Compound & Space group & Case & Theory & Result \\
\hline
Ir6Pt2B8IBr2 & P-1 & - & r2SCAN & density 8.60 g/cm³; energy above competing phases 56 meV/atom; cohesive energy 5.90 eV/atom; states at Fermi level 0.10 per eV per atom \\
Ru8Zn2Si6H & Pm & no spin & r2SCAN & formation energy -0.43 eV per atom \\
Zn6In2AlAs3Se6 & Imm2 & - & r2SCAN & formation energy -0.69 eV per atom \\
Li$_{2}$Mo$_{3}$Se$_{4}$ (100) & P$\bar{1}$ & - & r2SCAN & surface energy 0.38 J/m² \\